{"compound": "interstitial H atom near the interface of a GeO2 layer on Ge(001)", "system": "amorphous GeO2 layer, 3.7 Å away from interface 1, bonded to 1 oxygen atom(s) when the charge is +1 and 1 when it is -1", "method": "TASK", "remark": "one site in one model; shallow levels aren't counted; the H stays a proton, with its electrons on the stack's own atoms", "q(EF = E_VBM), Ge [e]": 1, "thermodynamically stable charge state for EF at the Ge CBM [e]": -1}